Computed values

When CH3C(C)(CH3)NH2* dissociation into CH3C(C)CH3* and NH2* on W(110) is calculated with harmonic transition-state theory on RPBE//rev-vdW-DF2, the log10 of the forward rate constant in s⁻¹ (200 °C) is 4.4, the log10 of the forward rate constant in s⁻¹ (300 °C) is 6.0, the log10 of the forward rate constant in s⁻¹ (400 °C) is 7.2 and the log10 of the backward rate constant in s⁻¹ (300 °C, per site at unit coverages) is 0.0. We ran r2SCAN+rVV10 on antipolar Pbca-ZrO2 with 6.25% of the host cations replaced by praseodymium and 1.56% of the oxygen sites left vacant to compensate (zero external stress, random alloy modelled by one Zr30Pr2O63 SQS) and found that its volume per cation site is 34.24 Å³. We ran LAK on r2SCAN geometries on a Zn atom (bonded to 4 O at 1.96 to 2.14 Å) in amorphous Ga-Zn-O with Ga:Zn = 1:5 (pristine, quenched model 7) (remark: such values missed their lab check; a learned potential made the glass; the sign means little, as η is near 1) and found that its quadrupole coupling C_Q of ⁶⁷Zn is 21.9 MHz. We ran r2SCAN on polar orthorhombic (Pca21) ZrO2 with S on 6.25% of the anion sites (stress-free, Zr32O60S4 cell, uniform polarization reversal with oxygen crossing the cation planes, through Pbcm) (remark: the same calculation in r2SCAN+rVV10 missed its lab check; real films switch at far lower fields) and found that its intrinsic coercive field from the path's steepest slope (forward) is 9.5 MV/cm and its intrinsic coercive field from the path's steepest slope (backward) is 9.4 MV/cm. We ran PBE0-D3(BJ)/SMD//B3LYP-D4 on In(OH)2(H2O)–NHIn(OH)2(H2O) + H3O⁺(aq) (In–N acid hydrolysis, InN cluster model) (3 additional explicit water molecules, 1 M etchant, hydrolysis) (remark: this method missed its lab check; the metal has fewer neighbors than in many solids, so may react far more easily than its film; the metal may hold too few waters; ωB97M-V's barriers on metals are below measured ones; forms with a further bridge, which can be much lower, were left out) and found that its Gibbs energy barrier at 25 °C (largest rise from the reactants or any minimum reached first) is 82.3 kJ/mol and its log10 of the Eyring rate per bond in s⁻¹ (25 °C, 1 mol/L of etchant) is -1.6. When interstitial H in amorphous In-Zn oxide (In:Zn = 1:2) (156-atom sample no. 6, Fermi level at the conduction band minimum, against ½H2) is calculated with r2SCAN (remark: a learned potential made the glass; the activation energy is too high, to judge by measurements), the lowest formation energy plus long-range migration barrier (charge +1) is -0.13 eV. We ran PBEsol on monolayer CuYP2Se6 in the CuInP2S6 structure (in a form with the mobile ion in the middle plane, moved towards the other metal, on the polar form's lattice) (remark: not checked against measurements) and found that its energy relative to the polar form is -16.16 meV per 10-atom cell. When the etch step *AlBr2 + HBr(g) → *AlBr2-Br + H (on 1 Br) (HBr splitting its H-Br bond; once the site has reacted with 2 HBr) on bare surface of noncrystalline Al2O3 (r(Al–O) 1.70, 1.78 and 1.83 Å, r(Al–Br) 2.29 Å in the initial state, 1.11 nm² cell) is calculated with r2SCAN+rVV10 (remark: one patch of a glass that a learned potential made; the reference surface relaxed to a lower form; the site starts with other ligands than the equation's), the highest occupied level of the slab (before the step, relative to vacuum) is -7.51 eV and the lowest unoccupied level of the slab (before the step, relative to vacuum) is -3.12 eV. We ran HSE06 on r2SCAN geometries on a Zn atom (bonded to 4 O; 3.48 Å from the defect) at interstitial H (charge +1; as a hydroxyl; nearest metals Zn at 2.4 Å, Ga at 2.4 Å, Zn at 2.6 Å, In at 2.7 Å and Ga at 3.3 Å) in amorphous 1:1:4 indium-gallium-zinc oxide (remark: such values missed their lab check; a learned potential made the glass; includes a lasting rearrangement of the glass) and found that its quadrupole coupling C_Q of ⁶⁷Zn is 21.3 MHz. When a complex of a silicon substitutional on aluminum and a beryllium substitutional on aluminum in wurtzite aluminum nitride (charge +1, Cs symmetry, atom: the defect's Si, with 4 N as neighbours) is calculated with r2SCAN, the single-atom (Einstein) wavenumber (stiffest axis, with all other atoms held) is 552 cm-1, the single-atom (Einstein) wavenumber (middle axis, with all other atoms held) is 549 cm-1 and the single-atom (Einstein) wavenumber (softest axis, with all other atoms held) is 543 cm-1. When Co interstitial in a-Nb2O5 (q = +2, EF = Eg/2 above the VBM, average of the lowest-energy sites of all cells) is calculated with r2SCAN (remark: not checked against measurements; a learned potential made the glass), the solution energy (against bulk Co) is -1.84 eV and the solution energy (against a free Co atom) is -6.46 eV. When Pca2₁ ZrO2 with 3.12% Sc on cation sites and 1.56% H on anion sites (zero stress, single Zr31ScO63H SQS, single domain, axis 1 ∥ long axis, axis 3 ∥ P (fluorite reference)) is calculated with HSE06 (remark: not checked against measurements), the piezoelectric constant e33 is -1.31 C/m², the piezoelectric constant e31 is -1.91 C/m², the piezoelectric constant e32 is -1.73 C/m², the piezoelectric constant e15 is -0.32 C/m² and the piezoelectric constant e24 is 0.60 C/m². We ran HSE06 on a near-interface V_N in a pseudomorphic Al0.5Ga0.5N/GaN(0001) heterostructure (0.9 Å inside GaN from its N-polar (000-1) interface with Al0.5Ga0.5N (interface 2), bonded to 1 Al and 3 Ga) (remark: one site in one model; shallow levels aren't counted) and found that its stable charge with the Fermi level at the VBM of GaN is 3 e and its stable charge with the Fermi level at the CBM of GaN is 0.00 e. We ran LDA on polar o-HfO2 co-doped on the cation sublattice with Al (12.5%) and W (6.25%) (fully relaxed, one Hf26Al4W2O64 SQS, uniform shift-across (SA) switching path through Pbcm, O passing through the cation planes) (remark: the same calculation in r2SCAN+rVV10 missed its lab check; real films switch at far lower fields) and found that its intrinsic coercive field from the path's steepest slope (forward) is 17.1 MV/cm and its intrinsic coercive field from the path's steepest slope (backward) is 15.6 MV/cm. We ran r2SCAN+rVV10//rev-vdW-DF2 on the reaction Rh(CH2CHCH2)(CO)2* → Rh(CO)2* + CH2CHCH2* on Al/Rh-terminated RhAl(110) precovered with 2.0 CH3CH(CH2)CH3 per nm² (1.01 nm² cell) (remark: the same calculation in rev-vdW-DF2 missed its lab check on clean surfaces' barriers; the layer rearranges into a higher form than its reference, and a lower one may exist) and found that its activation barrier from the adsorbed reactant is 0.68 eV, its energy of the transition state relative to the gas-phase reactant is -2.85 eV and its energy of the transition state less that on the clean surface, both relative to the gas is -0.03 eV. We ran r2SCAN+rVV10 on the etch step (*O)2SiF2 + HF(g) + H2O(g) → (*O)SiF3 + *OH + H2O(g) (HF breaking the Si-O back bond, with H2O as the proton's relay; once the site has reacted with 2 HF) on α-quartz SiO2(0001), fully dehydroxylated, Si–O–Si bridged (1.44 nm² surface cell) (remark: one edge is a state of the slab's back) and found that its highest occupied level of the slab (before the step, relative to vacuum) is -8.85 eV, its lowest unoccupied level of the slab (before the step, relative to vacuum) is -2.51 eV and its highest occupied level of the slab (after the step, with any gaseous product gone, relative to vacuum) is -8.64 eV.